DFT results

compound	space group	case	method	remark	result
amorphous In-Ga-Zn oxide (In:Ga:Zn = 5:1:3)	-	O atom (bonded to 3 In and 1 Zn; 3.06 Å from the defect) at interstitial H (charge +1; as a hydroxyl; nearest metals Zn at 2.4 Å, In at 2.7 Å, Ga at 2.8 Å, In at 2.8 Å and Zn at 3.0 Å)	HSE06 on r2SCAN geometries	such values missed their lab check; a learned potential made the glass	NQCC C_Q for ¹⁷O -2.37 MHz
Br substituting for one Si atom at a depth of 2.1 Å in Sc-terminated ScSi(010)	-	axes c < a < b	rev-vdW-DF2	-	Δz of Br from the topmost clean-surface atoms (positive outward) -2.50 Å; Δr(Br) relative to the lattice site 0.43 Å; distance between Br and the closest Sc atom 2.53 Å; QTAIM charge of Br -0.96 e; maximum relaxation distance of any host atom 0.36 Å
interstitial F in a stack of orthorhombic Hf0.5Zr0.5O2 between TiN(111) electrodes with 5.6 more O per nm²	-	1.6 Å inside the electrode from interface 1, 6.3×10¹³ per cm²	hybrid DFT (HSE06)	one site in one model; the defect moves or rebonds away from this site; run without spin; not checked against measurements	defect formation energy at the electrode Fermi level, referenced to F2 molecules -1.49 eV
polar orthorhombic (Pca21) Hf0.5Zr0.5O2 with Al on 3.12% of the cation sites and F on 1.56% of the anion sites	-	stress-free, one quasi-random Zr16Hf15AlO63F cell	DFT (r2SCAN)	not checked against measurements	K_VRH 204 GPa; polycrystalline shear modulus in the Hill approximation 107 GPa
gaseous MnH(CO)2	-	name: dicarbonylhydridomanganese	ωB97M-V//ωB97X-D3(BJ)	a ground state's spin is unsure	electronic energy of the S = 1 state relative to the S = 2 state 0.52 eV
Al2O3 (amorphous)	-	reaction Al-O + NH3 → Al-NH2 + H-O of one molecule with one Al-O bond, at one 1.77 Å bond picked as typical, with the attacked Al bonded to 4 O, and the leaving O to 3 Al at angles of 115° and 118° to the bond	r2SCAN on r2SCAN+rVV10 geometries	not checked against measurements; a learned potential made the glass; other bonds change too; the search is unsure in glasses with a metal	initial-state energy (molecule next to the bond) referenced to the free gas and the bare glass 1.35 eV
CuAl2	I4/mcm	free-standing [001] NW (diameter 0.83 nm), 18 atoms per repeat, as Al12Cu6	RPBE on rescaled r2SCAN geometries	-	g(E_F), electronic density of states per atom at the Fermi level 0.369 states/(eV atom)
WS2 monolayer on a polar single-layer CuInP2Se6 substrate	-	2×2 on 1×1 cells, the polar layer strained to fit, the polar layer's dipole towards WS2, which lies on its side with the Cu	HSE06 on r2SCAN+rVV10 geometries	not checked against measurements	calculated bandgap energy 2.2 eV
N on O's site in amorphous In-Ga-Zn oxide (In:Ga:Zn = 2:1:2)	-	at an O site originally bonded to Zn at 1.96 Å, In at 2.10 Å, In at 2.18 Å, In at 2.33 Å	DD-PBE0	a learned potential made the glass; not checked against measurements, and a related check on crystals missed; a single hole may be bound too weakly; one site in one model; may include the glass's own relaxation	(−1/0) thermodynamic transition level below the conduction band edge 0.86 eV; (−1/0) thermodynamic transition level above the valence band edge 2.37 eV
isolated neutral Mo–Lu diatomic system	-	lowest electronic state found, relative to the separate atoms	scalar-relativistic LDA	not checked against measurements	interaction energy at a separation of 1.4 Å 25.93 eV; interaction energy at a separation of 1.5 Å 14.24 eV; interaction energy at a separation of 1.6 Å 7.136 eV; interaction energy at a separation of 1.8 Å 0.204 eV; interaction energy at a separation of 2 Å -2.186 eV; interaction energy at a separation of 2.2 Å -2.773 eV
C at an interstitial site of the Σ5 (210)[001] symmetrical tilt boundary in CsCl-structured NiAl	-	one solute atom per 0.73 nm²	RPBE	not checked against measurements	ΔW_sep per solute atom (Rice-Wang), solute at the most stable site of either fracture surface, negative for embrittlement -0.67 eV
Si-site-doped SiGe (F-43m) with 2.2×10²⁰ Bi atoms per cm³ (0.926% of that sublattice)	-	ordered alloy, periodic array of neutral dopants, at the undoped r2SCAN lattice, no spin-orbit coupling	TASK on r2SCAN geometries	not checked against measurements	height of the Fermi level above the conduction band bottom in the undoped crystal with the same free-electron density and a uniform neutralising background 0.103 eV